Simulation summary

formula  space group  system  theory  remark  result
rhombohedral B₅N₃As₂  R3m, #160  Sn_As (site 2 of 2), doped with 25% tin  optB88-vdW  -  density of states within about 0.4 eV of the Fermi level 0.116 states/eV per atom
tetragonal Te₅Se₃  I4/mmm, #139  -  rev-vdW-DF2  -  bulk modulus 56 GPa
YAl3N4  Cm  (010) surface, 8.2 Å film  GGA-PBE  -  surface energy 1.2 J/m²
cubic ordered Si₀.₅Sn₀.₅  F4̄3m, #216  Va_Sn[0], Sn-rich case, periodic cell with 32 atoms  RPBE  doubtful: it includes the strain energy of another functional's geometry  formation energy 2.7 eV
orthorhombic SnSi₂CGe₂  Imm2, #44  -  GGA-PBEsol  -  volume 19 Å³ per atom
BaZn2Ga2  P4/nmm  (100) surface, 9.0 Å film  GGA-PBE  -  surface energy 0.7 J/m²
body-centered cubic wolfram  -  (111) slab, 3.6 Å thick  r²SCAN+rVV10  -  density of states within about 0.2 eV of the Fermi level 1.489 states/eV per atom
BiSbTe3  P21/m  sheet, 1 layer  LDA  doubtful: it includes the strain energy of another functional's geometry  formation energy -0.1 eV per atom